Simulation summary

r²SCAN+rVV10 gives an O atom (in a molecule with no bond to the surface; bonded to C; one of 6 alike) of intact adsorbed dicobalt hexacarbonyl tert-butylacetylene on OH-terminated amorphous SiO$_{2}$ (4.1 OH nm⁻²) (surface coverage 0.69 nm⁻²) (remark: one small patch, and a learned potential made the glass; the surface is metastable, as it has a lower form) a bond length d(O-C) of 1.14 Å and a Δz above the uppermost heavy atom of the adsorbate-free surface of 4.1 Å.
r²SCAN+rVV10 predicts that an O atom (bonded to C and Si, and to Hf of the surface) of intact adsorbed SiMe3(OMe) on hydroxylated m-HfO$_{2}$($\bar{1}$11) slab with 2.3 singly coordinated and 2.3 bridge-bonded OH groups per nm² of surface (surface coverage 0.76 nm⁻²) (remark: at best metastable, as a reacted form is lower) has a bond length d(O-C) of 1.45 Å, a bond length d(O-Si) of 1.72 Å, an O–Hf(surf) bond length of 2.32 Å and a Δz above the uppermost heavy atom of the adsorbate-free surface of 0.7 Å.